Calculated properties

r2SCAN gives EuHgSn (space group P63mc) a europium phonon band centre of 80 cm^-1, a mercury phonon band centre of 66 cm^-1 and a tin phonon band centre of 107 cm^-1.

r2SCAN gives pyrite platinum pernitride a platinum phonon band centre of 213 cm^-1 and a nitrogen phonon band centre of 705 cm^-1.

r2SCAN predicts that Sc3Ti5N8 (space group R-3m, No. 166) has a scandium phonon band centre of 304 cm^-1, a titanium phonon band centre of 253 cm^-1 and a nitrogen phonon band centre of 518 cm^-1.

r2SCAN gives florenskyite (TiFeP) a titanium phonon band centre of 239 cm^-1, an iron phonon band centre of 216 cm^-1 and a phosphorus phonon band centre of 339 cm^-1.

r2SCAN+rVV10 predicts that Na3Bi (space group Fm-3m) has a centroid of the phonon DOS of 112 cm^-1, a Debye temperature θD from the average phonon frequency of 215 K, a largest phonon band gap of 16 cm^-1, a ZPE of 20.8 meV atom⁻¹ and a specific heat cv at 298 K of 0.348 J/(g K).

r2SCAN predicts that YNiIn2 (space group Cmcm, No. 63) has an yttrium phonon band centre of 126 cm^-1, a nickel phonon band centre of 156 cm^-1 and an indium phonon band centre of 119 cm^-1.

r2SCAN predicts that FeTeS (space group Pmn21, No. 31) has an iron phonon band centre of 252 cm^-1, a tellurium phonon band centre of 158 cm^-1 and a sulfur phonon band centre of 290 cm^-1.

r2SCAN gives Ge(PO4)F (space group Pnma, No. 62) a germanium phonon band centre of 293 cm^-1, a phosphorus phonon band centre of 664 cm^-1, an oxygen phonon band centre of 548 cm^-1 and a fluorine phonon band centre of 339 cm^-1.

r2SCAN gives Ca2ZnMoO6 (space group P21/c, No. 14) a calcium phonon band centre of 208 cm^-1, a zinc phonon band centre of 167 cm^-1, a molybdenum phonon band centre of 265 cm^-1 and an oxygen phonon band centre of 414 cm^-1.

r2SCAN predicts that ilmenite-type cadmium metastannate has a cadmium phonon band centre of 128 cm^-1, a tin phonon band centre of 208 cm^-1 and an oxygen phonon band centre of 434 cm^-1.

r2SCAN gives ordered Ba1.5Ca0.5Sn (space group Ibam, No. 72) a barium phonon band centre of 66 cm^-1, a calcium phonon band centre of 147 cm^-1 and a tin phonon band centre of 84 cm^-1.

r2SCAN predicts that BaAs2O6 (space group P-31m, No. 162) has a barium phonon band centre of 99 cm^-1, an arsenic phonon band centre of 316 cm^-1 and an oxygen phonon band centre of 496 cm^-1.

r2SCAN predicts that V5Si3 (space group I4/mcm) has a vanadium phonon band centre of 247 cm^-1 and a silicon phonon band centre of 349 cm^-1.

r2SCAN predicts that calcium carbonate-IIIb has a calcium phonon band centre of 212 cm^-1, a carbon phonon band centre of 1015 cm^-1 and an oxygen phonon band centre of 498 cm^-1.

r2SCAN predicts that Hf2ZrNi4As4 (space group Pm, No. 6) has a hafnium phonon band centre of 121 cm^-1, a zirconium phonon band centre of 183 cm^-1, a nickel phonon band centre of 171 cm^-1 and an arsenic phonon band centre of 195 cm^-1.

r2SCAN+U predicts that cobalt orthogermanate (Co2GeO4) (space group R-3m, No. 166) has a cobalt phonon band centre of 217 cm^-1, a germanium phonon band centre of 292 cm^-1 and an oxygen phonon band centre of 463 cm^-1.

r2SCAN gives TaVO5 (space group P21/c, No. 14) a tantalum phonon band centre of 171 cm^-1, a vanadium phonon band centre of 442 cm^-1 and an oxygen phonon band centre of 419 cm^-1.

r2SCAN predicts that LaIr2B2C (space group I4/mmm, No. 139) has a lanthanum phonon band centre of 114 cm^-1, an iridium phonon band centre of 136 cm^-1, a boron phonon band centre of 531 cm^-1 and a carbon phonon band centre of 578 cm^-1.

r2SCAN predicts that Hf5GaSn3 (space group P63/mcm, No. 193) has a hafnium phonon band centre of 113 cm^-1, a gallium phonon band centre of 192 cm^-1 and a tin phonon band centre of 140 cm^-1.

r2SCAN predicts that Zn3ScGaO6 (space group R3m, No. 160) has a zinc phonon band centre of 187 cm^-1, a scandium phonon band centre of 268 cm^-1, a gallium phonon band centre of 251 cm^-1 and an oxygen phonon band centre of 453 cm^-1.

r2SCAN+rVV10 gives Rb2NaAlAs2 (space group Ibam, No. 72) a rubidium phonon band centre of 73 cm^-1, a sodium phonon band centre of 177 cm^-1, an aluminum phonon band centre of 268 cm^-1 and an arsenic phonon band centre of 135 cm^-1.

r2SCAN+U gives Zn2V3O8 (space group C2/m, No. 12) a zinc phonon band centre of 167 cm^-1, a vanadium phonon band centre of 293 cm^-1 and an oxygen phonon band centre of 451 cm^-1.

r2SCAN gives KNa2P3O9 (space group P-1, No. 2) a potassium phonon band centre of 119 cm^-1, a sodium phonon band centre of 172 cm^-1, a phosphorus phonon band centre of 627 cm^-1 and an oxygen phonon band centre of 517 cm^-1.

r2SCAN gives Ca4Ru6O19 (space group I23, No. 197) a calcium phonon band centre of 169 cm^-1, a ruthenium phonon band centre of 250 cm^-1 and an oxygen phonon band centre of 432 cm^-1.